Q: What does DFT-r2SCAN give for a (11-20)-oriented TiCaSiF2 surface (P3m1, #156)?
A: The IP is 4.36 eV.

Task: estimate the DFT-r2SCAN result for a (110)-oriented TaTiGaO6 surface (P42nm, #102).
Answer: IP 7.94 eV

Task: estimate the r²SCAN+rVV10 result for a (100)-oriented pyrite-type CdSe2 surface.
Answer: IP 5.15 eV

Q: What does r²SCAN+rVV10 give for the (001) surface of CaSb2S4 (C2/m)?
A: The IP is 5.69 eV.

Q: What does r²SCAN+rVV10 give for a (100)-oriented Bi14O26Te7 surface (Fmm2, #42)?
A: The IP is 3.60 eV.

Q: What does r²SCAN+rVV10 give for a (111)-oriented Co2CaO4 surface (P2/m, #10) (spin-unpolarized)?
A: The IP is 3.83 eV.

Q: What does DFT-r2SCAN give for a (001)-oriented Cr2SiO5 surface (I41/amd, #141)?
A: The IP is 4.89 eV.

Q: What does DFT-r2SCAN give for a (011)-oriented CuCsGeSe3 surface (Fddd, #70)?
A: The IP is 3.86 eV.

Task: estimate the r²SCAN+rVV10 result for the (101) surface of Ag2Hg2CdTe4 (I-42m).
Answer: IP 5.23 eV

Task: estimate the r²SCAN+rVV10 result for the (010) surface of Cs3TaTe4 (Pnma).
Answer: IP 3.87 eV

Q: What does DFT-r2SCAN give for a (10-10)-oriented IrBO3 surface (P63/m, #176)?
A: The IP is 5.82 eV.

Q: What does DFT-r2SCAN give for a (001)-oriented Nb4Ga2O13 surface (C2/m, #12)?
A: The IP is 7.11 eV.

Task: estimate the DFT-r2SCAN result for the (011) surface of BaNiO3 (Pnma) (no spin).
Answer: IP 3.88 eV

Q: What does r²SCAN+U give for a (001)-oriented V3TlO8 surface (P21/m, #11)?
A: The IP is 6.83 eV.

Q: What does DFT-r2SCAN give for a (101)-oriented Cd2YBaLi2NaSb4 surface (P21/m, #11)?
A: The IP is 3.30 eV.

Q: What does r²SCAN+U give for a (10-10)-oriented 2H-MnBaO3 surface (P63/mmc, #194)?
A: The IP is 4.42 eV.

Task: estimate the r²SCAN+rVV10 result for the (11-20) surface of TlPbF3 (R3m).
Answer: IP 6.34 eV

Q: What does DFT-r2SCAN give for a (11-20)-oriented PtZnO3 surface (R3c, #161)?
A: The IP is 5.90 eV.

Q: What does r²SCAN+rVV10 give for the (11-20) surface of InAl4Bi2Sb3 (R3m)?
A: The IP is 4.79 eV.

Task: estimate the DFT-r2SCAN result for a (100)-oriented GaNi2O4 surface (Pmma, #51).
Answer: IP 5.79 eV

Task: estimate the DFT-r2SCAN result for the (001) surface of CaO2 (I4/mmm).
Answer: IP 5.63 eV

Task: estimate the DFT-r2SCAN result for the (11-20) surface of LuScO3 (P63cm).
Answer: IP 5.81 eV

Q: What does DFT-r2SCAN give for a (100)-oriented Ge5P6 surface (P21/m, #11)?
A: The IP is 5.28 eV.

Q: What does r²SCAN+rVV10 give for the (100) surface of Cs2Sn2Te5 (C2/c)?
A: The IP is 5.02 eV.

Q: What does DFT-r2SCAN give for a (100)-oriented Be2Ge3O8 surface (C2/m, #12)?
A: The IP is 7.15 eV.

Q: What does DFT-r2SCAN give for a (112)-oriented Mg7SiN6 surface (Ibam, #72)?
A: The IP is 3.49 eV.

Q: What does r²SCAN+rVV10 give for a (021)-oriented AlMg2LiO4 surface (Cmmm, #65)?
A: The IP is 5.79 eV.

Task: estimate the DFT-r2SCAN result for a (001)-oriented V2NiO6 surface (C2/m, #12).
Answer: IP 6.74 eV

Task: estimate the DFT-r2SCAN result for the (010) surface of Sr6La2Al4O15 (Cmc21).
Answer: IP 2.77 eV

Q: What does r²SCAN+U give for a (10-10)-oriented Mo3LuLiO8 surface (P63mc, #186)?
A: The IP is 5.06 eV.

Q: What does DFT-r2SCAN give for a (001)-oriented beta-CdP2 surface?
A: The IP is 4.83 eV.

When PbS (Fm-3m) is measured, the ionisation energy is 5 eV (photoemission threshold).
Q: What does r²SCAN+rVV10 give for the (100) facet of galena (PbS) (Fm-3m, #225)?
A: The IP is 4.40 eV.